Q: What does r²SCAN give for an O atom (bonded to 1 In and 2 Ga; to 1 In, 2 Ga and 1 Zn without the defect; 2.49 Å from the defect) at an O vacancy (charge 0; the missing O was bonded to 2 In, 1 Ga and 1 Zn; nearest metals In at 2.0 Å, In at 2.1 Å, Ga at 2.4 Å, Zn at 2.4 Å and In at 3.2 Å) in amorphous InGaZnO4 (a-InGaZnO4) (remark: not checked against measurements; a learned potential made the glass; with the core hole its sign may differ)?
A: The initial-state contribution to the O 1s binding energy shift from the average over O atoms in the defect-free film is 0.14 eV and the initial-state O 1s core-level binding energy shift relative to the same atom in the defect-free structure is 0.00 eV.

Q: What does optB88-vdW//r²SCAN+rVV10 give for the reaction [C2H3O2]* + Ta(NMe2)5 → NMe2* + [C2H3O2]Ta(NMe2)4 (Ta(NMe2)5 = pentakis(dimethylamido)tantalum) at a full inhibitor layer of acetic acid (bound by AcOH + OH* → C2H3O2* + H2O; 3.4 per nm²), less one molecule per cell, on amorphous SiO2 with 4.1×10¹⁴ OH/cm² (1.45 nm² surface unit cell) (remark: not checked against measurements; one patch of a glass that a learned potential made; the slab has a lower form)?
A: The reaction energy to the adsorbed products, relative to the separated reactants is -1.10 eV.